ordered Si₀.₅Ge₀.₂₅Sn₀.₂₅ (space group P2/m), In_Si defect (next to 1 Ge and 3 Si), 1 in 16
functional: SOGGA
theoretical gap between filled and empty levels: 0.000 eV

AuCo₂Zr₃ (space group P4/mmm)
functional: MS2
spin polarisation near the Fermi level: 31.10 %
largest spin moment on one atom: 1.468 μB

BMg₂Pd₂Pt₄, (101)-oriented film, about 9 Å thick ({111} on the underlying cubic axes), with Cd for the outermost Mg
functional: BEEF-vdW
work function: 5.22 eV

AlB2-type TiB2 (space group P6/mmm), Bi substituting for Ti, 1 in 8
functional: MACE-MPA-0 (machine-learned potential)
substitution energy: 8.53 eV

ZrTi2Ir (space group Ama2)
functional: HSE06
theoretical band gap: 0.00 eV

La₄Se₅Sr (space group I4/mmm)
functional: vdW-DF3-opt1
density of states within about 0.2 eV of the Fermi level: 0.521 states/eV per atom

Hf₃S₅Se₃Ti (space group Cm), Br_Se defect (next to 2 Hf and 1 Ti), 1 in 9
functional: r²SCAN+D3(BJ)-ATM
substitution energy: -0.56 eV

PdPt₄Ru (space group P4/mmm)
functional: HSE12
density of states within about 0.4 eV of the Fermi level: 0.815 states/eV per atom

Sc3Pd2 (space group P4/mbm)
functional: LDA
density of states within about 0.2 eV of the Fermi level: 1.085 states/eV per atom

AgAl₅CoRu₃ (space group Cm), Pd_Ru defect (next to 1 Ag, 7 Al, 2 Co and 4 Ru), 1 in 9
functional: r2SCAN
lattice constant a: 14.51 Å
lattice constant b: 3.091 Å
lattice constant c: 6.411 Å
mean distance from the doped site to its 14 nearest neighbours: 2.825 Å
change in volume per atom: 0.799 %

Be₂HgSe₄Zn (space group Cm)
functional: PBEsol
theoretical band gap: 0.52 eV

LaRu₃Ta₂ (1 1 0) (space group P4/mmm), 8.9 Å film
functional: HSE06
remark: doubtful: it includes the strain energy of another functional's geometry
surface energy: 2.14 J/m²